Simulation summary

1. phi-AgIn₂, Cd_Ag center, 1 out of 8: r2SCAN average distance from the dopant site to its 10 nearest neighbors 3.004 Å, volume change per atom 1.454 %
2. La₂Cu₂O₅ (Pbam, No. 55), Nb_La center, 1 out of 8: r2SCAN (remark: doubtful: a label or description may not fit the structure that was computed) average distance from the dopant site to its 10 nearest neighbors 2.474 Å